Simulation summary

With DFT (PBE), we obtain for trigonal CsScMoWO8 (P3m1) a bulk modulus B of 23 GPa. With PET-MAD-S 1.6+D3(BJ) (machine-learned potential), we obtain for trigonal CsKGeF6 (P3m1) a bulk modulus B of 18 GPa. With DFT (PBEsol), we obtain for NaLiCl2 (P4/mmm) a bulk modulus B of 30 GPa. With SevenNet-l3i5 (machine-learned potential), we obtain for monoclinic Pt12Pd2Au (C2/m) a bulk modulus B of 231 GPa. Calculations on monoclinic HfZrSn2S8 (Pm) with SevenNet-0+D3(BJ) (machine-learned potential) yield a bulk modulus B of 38 GPa. Calculations on orthorhombic Zn3CdS3Se (Amm2) with Stillinger-Weber (force field) yield a bulk modulus B of 80 GPa. Calculations on cubic Hf4C3N (Pm-3m) with DFT (PBE) yield a bulk modulus B of 243 GPa. Calculations on rhombohedral PtCoOSe (R3m) with PET-MAD-S 1.6 (machine-learned potential) yield a bulk modulus B of 173 GPa. Calculations on orthorhombic Ru2IrAg (Pmmm) with DFT (PBE) yield a bulk modulus B of 205 GPa. With GFN1-xTB (tight binding), we obtain for zinc-blende SiGe a bulk modulus B of 76 GPa. With DFT (PBE), we obtain for cubic MgSn3Se4 (Pm-3m) a bulk modulus B of 50 GPa. Calculations on cubic NbV3 (Fm-3m) with DFT (PBE) yield a bulk modulus B of 177 GPa. With PET-OMat-S (machine-learned potential), we obtain for monoclinic Ir3TeSe5 (Cm) a bulk modulus B of 90 GPa. Calculations on cubic Al4Sb3As (P-43m) with DFT (PBEsol) yield a bulk modulus B of 58 GPa. Calculations on tetragonal BaCuCoAs2 (I-4m2) with PET-OMat-S (machine-learned potential) yield a bulk modulus B of 58 GPa. With SevenNet-l3i5+D3(BJ) (machine-learned potential), we obtain for monoclinic In6Te5S (Cm) a bulk modulus B of 25 GPa. Calculations on PbGe2Si3C6 (P31m) with MACE-MPA-0 (machine-learned potential) yield a bulk modulus B of 171 GPa. Calculations on Zr3WRu2Si3 (Amm2) with DFT (PBE) yield a bulk modulus B of 191 GPa. In experiments on InP (F-43m), the bulk modulus is 71 GPa (cubic). With MACE-MPA-0+D3(BJ) (machine-learned potential), we obtain for zinc-blende InP a bulk modulus B of 72 GPa. With PET-MAD-S 1.6+D3(BJ) (machine-learned potential), we obtain for orthorhombic Cs4HFI2 (Cmmm) a bulk modulus B of 12 GPa. Calculations on Y2Re4SiGeC2 (Amm2) with PET-MAD-S 1.6 (machine-learned potential) yield a bulk modulus B of 188 GPa. Calculations on InAl4GaAs6 (P3m1) with PET-MAD-S 1.6+D3(BJ) (machine-learned potential) yield a bulk modulus B of 68 GPa. Calculations on hexagonal HfRhSi (P-62m) with PET-MAD-S 1.6 (machine-learned potential) yield a bulk modulus B of 181 GPa. Calculations on tetragonal La4AgHgCu2Sb8 (I-42m) with PET-MAD-S 1.6 (machine-learned potential) yield a bulk modulus B of 61 GPa.